DFT results

The O_N-O_i complex in beta-N4Si3 (ground-state configuration in each charge state) was studied in HSE (remark: its two charges lie on unlike sites or axes; it may have changed its form; not checked against measurements), where its thermodynamic transition level ε(-1/-3) relative to the valence band maximum under +2% biaxial strain in the (001) plane equals 5.543 eV. Within HSE, H_i in α-quartz O2Si (ground-state configuration in each charge state) (remark: it may have changed its form; not checked against measurements) is found to have a thermodynamic transition level ε(+1/-1) relative to the valence band maximum under +2% biaxial strain in the (001) plane of 4.945 eV. Within HSE, the Al_Ti-N_O complex in anatase (O2Ti) (ground-state configuration in each charge state) (remark: an unsure charge correction; the pair may not be bound; the supercell may bias an open shell's anisotropy; a charge isn't stable at this strain; not checked against measurements) is found to have a thermodynamic transition level ε(+1/-2) relative to the valence band maximum under +2% biaxial strain in the (001) plane of 2.342 eV. Within HSE, the Li_Zn-Zn_Ga complex in GaInO4Zn [P2/m] (cation-ordered cell, minimum-energy defect configuration for every charge state) (remark: the supercell may bias an open shell's anisotropy; its two charges lie on unlike sites or axes; it may have changed its form; a charge isn't stable at this strain; not checked against measurements) is found to have a thermodynamic transition level ε(+1/0) relative to the valence band maximum under +2% biaxial strain in the (001) plane of -0.173 eV. Al on Hf's site next to N on O's site in HfZrO4 [Pc] (an ordered alloy, in its lowest form at each charge) was studied in HSE (remark: the pair may not be bound; the supercell may bias an open shell's anisotropy; its two charges lie on unlike sites or axes; it may have changed its form; not checked against measurements), where its thermodynamic transition level ε(+1/-2) relative to the valence band maximum under +2% biaxial strain in the (001) plane equals 2.477 eV. P on Si's site next to interstitial H in 4H-SiC [P63mc] (in its lowest form at each charge) was studied in HSE (remark: the pair may not be bound; its two charges lie on unlike sites or axes; it may have changed its form; not checked against measurements), where its thermodynamic transition level ε(+2/0) relative to the valence band maximum under +2% biaxial strain in the (001) plane equals 1.264 eV. Within HSE, a vacancy of As next to a vacancy of In in CuAu-I ordered InGaAs2 [P-4m2] (an ordered alloy, in its lowest form at each charge) (remark: it may have changed its form; not checked against measurements) is found to have a thermodynamic transition level ε(+1/0) relative to the valence band maximum under +2% biaxial strain in the (001) plane of 0.136 eV. Li on Zn's site next to a vacancy of O in wurtzite ZnO [P63mc] (in its lowest form at each charge) was studied in HSE (remark: a charge isn't stable at this strain; not checked against measurements), where its thermodynamic transition level ε(+1/-1) relative to the valence band maximum under +2% biaxial strain in the (001) plane equals 2.521 eV. Within HSE, the Al_La-v_O complex in hexagonal La2O3 [P-3m1] (ground-state configuration in each charge state) (remark: the supercell may bias an open shell's anisotropy; it may have changed its form; not checked against measurements) is found to have a thermodynamic transition level ε(+2/+1) relative to the valence band maximum under +2% biaxial strain in the (001) plane of 3.717 eV. Within HSE, Al on N's site in wurtzite AlN [P63mc] (in its lowest form at each charge) (remark: it may have changed its form; not checked against measurements) is found to have a thermodynamic transition level ε(+1/0) relative to the valence band maximum under +2% biaxial strain in the (001) plane of 3.294 eV.